Calculations on Ge2BiInTe5 (P3m1, #156) with r²SCAN+rVV10 yield a DOS within ~0.4 eV of EF of 0.275 states/eV per atom.

With LDA, we obtain for Zn4Al (R-3m, #166) a DOS within ~0.2 eV of EF of 0.283 states/eV per atom.

With WC, we obtain for the (101) MoCr4 surface (I4/m, #87) (10.6 Å film) a workfunction of 4.18 eV.

With r²SCAN+rVV10, we obtain for a neutral vacancy on the zirconium sublattice (VZr) in cubic FeZrF6 (32-atom cell) a spin polarisation in the vicinity of the Fermi level of -7.20 % and a largest on-site spin moment of 4.077 μ_B.

Calculations on TaMo3Se6Te2 (Cm, #8) with vdW-DF3-opt1 yield a DOS within ~0.4 eV of EF of 0.386 states/eV per atom.

With PBEsol, we obtain for the (010) Ga2V2O7 surface (C2/m, #12) (8.5 Å film) a workfunction of 4.71 eV.

With DD-r²SCANH, we obtain for a tellurium-for-chlorine substitution (TeCl) (site 1 of 2) in CuGaCl2I2 (P1, #1) (1 in 12) (remark: doubtful) a calculated maximum bandgap in the neighbourhood of the Fermi energy of 2.796 eV.

Calculations on a cadmium-for-indium substitution (CdIn) in Ba2RuInO6 (Fm-3m, #225) (1 in 4) with LDA (remark: not the ground state) yield a total magnetic moment per cell of 11 μ_B and a largest on-site spin moment of 1.783 μ_B.

Calculations on the (110) Ir2ZnAl surface (Fm-3m, #225) (12.7 Å film) with HSE06 (remark: doubtful: it includes the strain energy of another functional's geometry) yield a γ_surf of 2.40 J/m^2.

Calculations on the (10-10) YNi4GaAl2 surface (R-3m, #166) (4.6 Å film) with r²SCAN yield an average nearest-neighbor distance ⟨dNN⟩ of 2.388 Å, a slab thickness between the outermost nuclei of 3.891 Å and a shortest interatomic distance of 2.269 Å.

With PET-OMat-S (machine-learned potential), we obtain for a tungsten-for-niobium substitution (WNb) in MgNb2Ir2 (P4/mbm, #127) (1 in 12) a substitutional energy of 0.83 eV.

Calculations on the (11-20) surface of Sc2Au4ZnGa (R-3m) (4.6 Å film) with HSE06 yield a workfunction of 4.09 eV.

Calculations on a neutral vacancy on the tellurium sublattice (VTe) (site 4 of 5) in CdHg3ZnTe5 (Cm, #8) (30-atom cell) with r²SCAN yield an average outward breathing displacement of the defect's nearest neighbours of 0.079 Å and a maximum host-atom displacement of 1.074 Å.

With PBEsol, we obtain for Mg4As3 (I-43d, #220) a DOS within ~0.4 eV of EF of 0.496 states/eV per atom.

With r²SCAN, we obtain for Ni5Cu (P4/mmm) a volume per atom of 10.7 Å3/atom.

Calculations on a (100) thin film of LaAgAsF (about 8 Å thick (on the ordered crystal's own axes), with Br for the outermost F) with MS0 yield a workfunction of 4.20 eV.

Calculations on Li2SrSe2 (P-3m1, #164) with SG4 (remark: without LO-TO splitting) yield a maximum zone-center phonon frequency (no LO-TO splitting) of 351 cm⁻¹.

With r²SCAN, we obtain for a neutral Rb interstitial in Rb2Mn3S4 (C2/m) (36-atom cell, from the pure elements) (remark: not the ground state; doubtful: it includes the strain energy of another functional's geometry) a defect formation energy of 1.90 eV.

Calculations on a neutral vacancy on the carbon sublattice (VC) in YC3O6H3 (R3m, #160) (26-atom cell, from the pure elements) with r²SCAN+D3(BJ) yield a defect formation energy of 4.78 eV.

Calculations on C substituting for N (next to 4 Hf, 1 Nb and 1 W) in HfNb2WN2 (P4mm) (1 in 8) with PBEsol yield a DOS within ~0.4 eV of EF of 0.667 states/eV per atom.

Calculations on the (11-20) surface of 15R-ZnS (R3m) (5.7 Å film) with PBEsol yield a valence band maximum below the vacuum level of 6.13 eV. Experiment gives ZnS (phase not stated) an ionisation energy of 7.5 eV.

With HSE06, we obtain for the (110) ZnTiO3 surface (Cmc21, #36) (11.8 Å film) a calculated Eg^dir of 4.569 eV. Experiment gives bulk ZnTiO3 (R-3) a band gap of 3.06 eV.

Calculations on the (110) K2NaCrF6 surface (Fm-3m, #225) (11.7 Å film) with PBEsol yield a conduction band minimum below the vacuum level of 2.63 eV.

With HSE06, we obtain for CoAlF6 (R-3, #148) a largest on-site spin moment of 3.357 μ_B.

Calculations on a bismuth-for-manganese substitution (BiMn) in CuAu-I-type MnPd (1 in 16) with r²SCAN+rVV10 yield a DOS within ~0.4 eV of EF of 0.332 states/eV per atom, a spin polarisation in the vicinity of the Fermi level of 2.97 %, a total magnetic moment per cell of 4.084 μ_B and a largest on-site spin moment of 4.283 μ_B.

With HSE06, we obtain for Ba4AsSe2 (Cmcm, #63) a DOS within ~0.4 eV of EF of 0.514 states/eV per atom.

Calculations on a boron-for-carbon substitution (BC) in β-CdC2O4 (1 in 8) with r²SCAN yield a total magnetic moment per cell of 1 μ_B and a largest on-site spin moment of 0.129 μ_B.

With rMS-RPBEl, we obtain for a neutral vacancy on the silicon sublattice (VSi) (next to 2 Pt, 1 Si and 6 Ti) in Ti3Pt4Si4 (C2/m, #12) (33-atom cell) a DOS within ~0.4 eV of EF of 0.485 states/eV per atom.

Calculations on BaLaNO (Pca21, #29) with optB88-vdW yield a direction-averaged hole mass mh (harmonic mean) of 1.646 mₑ.

With MS-PBEl, we obtain for a neutral vacancy on the boron sublattice (VB) (site 4 of 8) in B8PAs6Sb (Cm, #8) (32-atom cell, from the pure elements) (remark: doubtful: it includes the strain energy of another functional's geometry) a defect formation energy of 1.45 eV.

With r²SCAN+rVV10, we obtain for a neutral H interstitial in Sc6IrO12 (R-3) (38-atom cell) a total magnetic moment per cell of 5 μ_B and a largest on-site spin moment of 1.309 μ_B.

With HSE06, we obtain for the (010) K2HgCl4 surface (C2/m, #12) (8.3 Å film) a valence band maximum below the vacuum level of 7.24 eV.